DFT results

According to dielectric-dependent range-separated hybrid r2SCAN, free-standing monolayer 2H-WTe2 (remark: such values missed their lab check) has a valence band maximum vs. vacuum of -5.20 eV.
At the PBEsol ΔSCF on HSE06 geometries level, an O atom (bonded to 3 Al at 1.76 to 1.98 Å; 2.6 Å from the defect's centre; 2.0 Å into the amorphous Al2O3 from the interface) at interstitial H (charge +1; 1.5 Å into the amorphous Al2O3 from the interface) in a stack of (100)-oriented orthorhombic Hf0.5Zr0.5O2 on amorphous Al2O3 (remark: atoms' shifts narrowly missed their lab check; one small model of the interface; the alloy is an ordered stand-in; includes this model's interface dipole) shows a core-level O 1s binding-energy shift (relative to the mean line inside the orthorhombic Hf0.5Zr0.5O2 without the defect) of 0.55 eV, an initial-state part of the O 1s shift (relative to the mean line inside the orthorhombic Hf0.5Zr0.5O2 without the defect) of -0.28 eV and a final-state relaxation contribution to the O 1s binding energy shift relative to the average for atoms inside pristine orthorhombic Hf0.5Zr0.5O2 of 0.83 eV.
At the LDA + Kubo-Greenwood on PBEsol geometries level, Ru65Al35 in the amorphous state (melt-quenched, atoms at rest) (remark: the same calculation in r2SCAN missed its lab check on glasses; a learned potential made the glass) shows a residual resistivity of 149 uOhm cm.
At the r2SCAN on r2SCAN+rVV10 geometries level, one NH3 molecule in amorphous SiO2 network averaging 1/6 OH group per Si atom (model stoichiometry Si36O75H6) (at one cell's bottleneck, in a ring of 11 Si and 11 O atoms, centred 2.04 Å from the nearest atom of the undisturbed glass, closest contact H to O 2.18 Å) (remark: not checked against measurements; the glass is a bond-switching model; one of the path's saddles is unconfirmed, so the barrier may be too low; a lower path may be missing) shows an E_a for permeation (highest transition state on the easiest route through the glass vs. the free gas) of 0.10 eV and a percolation barrier for diffusion through the glass, measured from the deepest site of 0.74 eV.